Computed values

Within DD-PBE0 on HSE06 geometries, a Zn atom occupying a Sn lattice site next to an O-site vacancy in rutile SnO2 (charge +1, spin 1/2, about Cs symmetry, nucleus: Sn with 6 O at 2.02 to 2.15 Å, 2.15 Å from the atom with the most spin) (remark: the isotropic part lacks core polarization) is found to have an isotropic ¹¹⁹Sn hyperfine coupling constant A_iso of 144 MHz and an anisotropic ¹¹⁹Sn hyperfine coupling constant b (A∥ = a + 2b) of 5.56 MHz.